1. Y2Rh2Au (space group Cmmm), compare: elements: PBEsol volume in PBEsol 20.28 Å³ per atom, formation energy in PBEsol -0.720 eV per atom